r2SCAN run on ZrNbGa4 (Pmc21) finished: shear modulus of elasticity = 81 GPa, Young's modulus (Y) = 200 GPa
r2SCAN run on monoclinic CsAlS2 (cesium aluminum sulfide) (C2/c, monoclinic) finished: shear modulus of elasticity = 8 GPa, Young's modulus (Y) = 22 GPa
r2SCAN+rVV10 run on orthorhombic Ba3Bi2O (barium bismuth oxide) (Cmcm, orthorhombic) finished: shear modulus of elasticity = 19 GPa, Young's modulus (Y) = 47 GPa
r2SCAN run on triclinic Y2(O2)3 (P-1, triclinic) finished: shear modulus of elasticity = 62 GPa, Young's modulus (Y) = 162 GPa